Calculated properties

Within OFR2, Sc2OsCu (P4/mmm) is found to have an E_f of -0.4 eV per atom. Mg2Al3GaO8 (R-3m) was studied in HSE06 (remark: doubtful: it includes the strain energy of another functional's geometry), where its E_f equals -2.9 eV per atom. Within MACE-MPA-0 (machine-learned potential), Li2BaGeSTeSe2 (Cm) is found to have an E_f of -1.1 eV per atom. Ge2SnSSe2 (P-3m1) was studied in PET-MAD-S 1.6 (machine-learned potential), where its E_f equals -0.2 eV per atom. MgCd6Se5Te2 (R3m) was studied in PET-MAD-S 1.6 (machine-learned potential), where its E_f equals -0.8 eV per atom. Mg4CdHgSe6 (P1) was studied in r2SCAN, where its E_f equals -1.1 eV per atom. Within GAM, Ti2V2SiGe (I4mm) is found to have an E_f of -0.7 eV per atom. Within r2SCAN, Tl2BaPtO4 (I-4m2) (remark: doubtful: a missing or small moment may come from starting with too little spin, or none) is found to have an E_f of -1.2 eV per atom. Within r2SCAN, NaAlSiS4 (I-4) is found to have an E_f of -1.2 eV per atom. Within HSE06, AuPd4 (I4/mmm) is found to have an E_f of 0.0 eV per atom. Pd12AuSn3 (P4/mmm) was studied in PET-OMat-S (machine-learned potential), where its E_f equals -0.4 eV per atom. Within r2SCAN, Al4Sb3Se (Cmmm) is found to have an E_f of -0.1 eV per atom.